DFT results

Compound & Symmetry & Case & Method & Result & measured \\
\hline
RhZr2Te6 & R-3m & (0001) surface & DFT (r2SCAN) & surface formation energy 0.06 J/m2 & - \\
Nb2S5 & P321 & - & r2SCAN+D4 & density ρ 2.61 g/cm3; E$_{hull}$ (compound itself excluded from the hull) 375 meV atom⁻¹ & - \\
NaGa3O5 & C2/m & - & DFT (r2SCAN) & self-trapping energy for holes 0.87 eV; self-trapped hole level depth 2.10 eV & - \\
ZrNa$_2$O$_3$ & #70 & - & DFT (r2SCAN) & density ρ 4.17 g/cm3; E$_{hull}$ (compound itself excluded from the hull) -109 meV atom⁻¹; crystal binding energy relative to isolated atoms 5.53 eV per atom & ZrNa2O3 (hexagonal): density = 4 g/cm³ \\
Y2Mo3O12 & R-3c & - & r2SCAN0 & calculated VBM–CBM gap 6.74 eV & Y2Mo3O12 (phase not stated): optical gap = 4.1 eV (undoped, sol-gel sample, absorbs water, optical absorption) \\
Ag$_5$Cu$_2$Pt & #123 & - & DFT (r2SCAN) & magnetic moment 0.00 μ_B/atom & - \\
beta-brass (ZnCu) & - & - & DFT (r2SCAN) & shear modulus G 41 GPa; Young modulus 111 GPa & shear modulus = 36.9 GPa (298 K, Hill average of single-crystal elastic constants, ultrasonic); ZnCu (bcc): Young's modulus = 98.067 GPa (polycrystal) \\
InBH4 & P42/nmc & - & DFT (r2SCAN) & E$_f$ 0.01 eV per atom & - \\